First-principles data

ZrSiSe (space group I4/mmm), (001) facet by r²SCAN (remark: on (001), next to Se and Zr) -> r2SCAN H$_{2}$(g) dissociative chemisorption barrier 2.16 eV, r2SCAN final-state (FS) energy of H$_{2}$ split into neighbouring adsorbates 1.91 eV, DFT-r2SCAN transition-state energy for bond cleavage in H$_{2}$ 2.16 eV